Calculated properties

Crystal, Space group, Theory, Result
RuSi, Immm, DFT-r2SCAN, average atomic basin volume of ruthenium from Bader analysis 15.9 Å^3; average atomic basin volume of silicon from Bader analysis 10.7 Å^3
CsNaGe2Br6, No. 15, r2SCAN+rVV10, average atomic basin volume of cesium from Bader analysis 39.9 Å^3; average atomic basin volume of sodium from Bader analysis 11.1 Å^3; average atomic basin volume of germanium from Bader analysis 22.6 Å^3; average atomic basin volume of bromine from Bader analysis 40.3 Å^3
Nb3In, P4/mmm, DFT-r2SCAN, average atomic basin volume of niobium from Bader analysis 17.9 Å^3; average atomic basin volume of indium from Bader analysis 20.9 Å^3
AgMgScF6, No. 163, DFT-r2SCAN, average atomic basin volume of silver from Bader analysis 20.4 Å^3; average atomic basin volume of magnesium from Bader analysis 4.5 Å^3; average atomic basin volume of scandium from Bader analysis 8.2 Å^3; average atomic basin volume of fluorine from Bader analysis 15.5 Å^3
YCo4Sn12, No. 204, DFT-r2SCAN, average atomic basin volume of yttrium from Bader analysis 18.3 Å^3; average atomic basin volume of cobalt from Bader analysis 15.2 Å^3; average atomic basin volume of tin from Bader analysis 25.5 Å^3
InCr4Se8, No. 216, DFT-r2SCAN, average atomic basin volume of indium from Bader analysis 20.9 Å^3; average atomic basin volume of chromium from Bader analysis 10.8 Å^3; average atomic basin volume of selenium from Bader analysis 29.3 Å^3
SrCaRu, C2/m, r2SCAN+rVV10, average atomic basin volume of strontium from Bader analysis 26.5 Å^3; average atomic basin volume of calcium from Bader analysis 35.6 Å^3; average atomic basin volume of ruthenium from Bader analysis 38.8 Å^3
K2NaZnH5, I4/mcm, DFT-r2SCAN, average atomic basin volume of potassium from Bader analysis 20.9 Å^3; average atomic basin volume of sodium from Bader analysis 12.4 Å^3; average atomic basin volume of zinc from Bader analysis 17.0 Å^3; average atomic basin volume of hydrogen from Bader analysis 14.9 Å^3
Yb2Ag7, No. 63, DFT-r2SCAN, average atomic basin volume of ytterbium from Bader analysis 17.5 Å^3; average atomic basin volume of silver from Bader analysis 20.9 Å^3
Rh5Zn4In, No. 123, DFT-r2SCAN, average atomic basin volume of rhodium from Bader analysis 16.5 Å^3; average atomic basin volume of zinc from Bader analysis 10.6 Å^3; average atomic basin volume of indium from Bader analysis 14.1 Å^3
Sr3Sc2O5Se, P4/mmm, DFT-r2SCAN, average atomic basin volume of strontium from Bader analysis 17.6 Å^3; average atomic basin volume of scandium from Bader analysis 8.7 Å^3; average atomic basin volume of oxygen from Bader analysis 14.8 Å^3; average atomic basin volume of selenium from Bader analysis 38.5 Å^3
Ca2RhAg, No. 123, DFT-r2SCAN, average atomic basin volume of calcium from Bader analysis 13.7 Å^3; average atomic basin volume of rhodium from Bader analysis 31.5 Å^3; average atomic basin volume of silver from Bader analysis 28.9 Å^3
AlSn4Se6, No. 1, r2SCAN+rVV10, average atomic basin volume of aluminum from Bader analysis 6.0 Å^3; average atomic basin volume of tin from Bader analysis 27.9 Å^3; average atomic basin volume of selenium from Bader analysis 36.2 Å^3
Ti2NbMo3, No. 74, DFT-r2SCAN, average atomic basin volume of titanium from Bader analysis 10.5 Å^3; average atomic basin volume of niobium from Bader analysis 15.2 Å^3; average atomic basin volume of molybdenum from Bader analysis 20.0 Å^3
La2PtAuZn4, No. 38, DFT-r2SCAN, average atomic basin volume of lanthanum from Bader analysis 21.7 Å^3; average atomic basin volume of platinum from Bader analysis 25.3 Å^3; average atomic basin volume of gold from Bader analysis 24.9 Å^3; average atomic basin volume of zinc from Bader analysis 16.9 Å^3
Ti2MnFe3, No. 194, DFT-r2SCAN, average atomic basin volume of titanium from Bader analysis 11.1 Å^3; average atomic basin volume of manganese from Bader analysis 14.4 Å^3; average atomic basin volume of iron from Bader analysis 14.8 Å^3
Ca2AlGe2, No. 127, DFT-r2SCAN, average atomic basin volume of calcium from Bader analysis 14.3 Å^3; average atomic basin volume of aluminum from Bader analysis 21.4 Å^3; average atomic basin volume of germanium from Bader analysis 30.8 Å^3
PtSi, No. 166, DFT-r2SCAN, average atomic basin volume of platinum from Bader analysis 23.0 Å^3; average atomic basin volume of silicon from Bader analysis 9.3 Å^3
KLiPu2Cl8, P2/m, r2SCAN+U, average atomic basin volume of potassium from Bader analysis 20.9 Å^3; average atomic basin volume of lithium from Bader analysis 4.2 Å^3; average atomic basin volume of plutonium from Bader analysis 21.0 Å^3; average atomic basin volume of chlorine from Bader analysis 35.6 Å^3
CaCo4Sn12, No. 204, DFT-r2SCAN, average atomic basin volume of calcium from Bader analysis 15.2 Å^3; average atomic basin volume of cobalt from Bader analysis 15.4 Å^3; average atomic basin volume of tin from Bader analysis 25.9 Å^3
G-phase Hf6Co7Al16, -, DFT-r2SCAN, average atomic basin volume of hafnium from Bader analysis 16.1 Å^3; average atomic basin volume of cobalt from Bader analysis 25.4 Å^3; average atomic basin volume of aluminum from Bader analysis 9.3 Å^3
Li2PdTeO6, R3, DFT-r2SCAN, average atomic basin volume of lithium from Bader analysis 3.2 Å^3; average atomic basin volume of palladium from Bader analysis 10.9 Å^3; average atomic basin volume of tellurium from Bader analysis 8.7 Å^3; average atomic basin volume of oxygen from Bader analysis 13.7 Å^3
LaBeGe2, No. 63, DFT-r2SCAN, average atomic basin volume of lanthanum from Bader analysis 22.1 Å^3; average atomic basin volume of beryllium from Bader analysis 3.9 Å^3; average atomic basin volume of germanium from Bader analysis 25.8 Å^3
Pd12Sn3Bi, P4/mmm, DFT-r2SCAN, average atomic basin volume of palladium from Bader analysis 16.3 Å^3; average atomic basin volume of tin from Bader analysis 15.6 Å^3; average atomic basin volume of bismuth from Bader analysis 18.6 Å^3